Computed values

According to PBE+D3(BJ), an atomically thin sheet of MnBi2Te4 (manganese bismuth telluride) (R-3m, no. 166) (1L) has an electron affinity (EA) of 4.07 eV.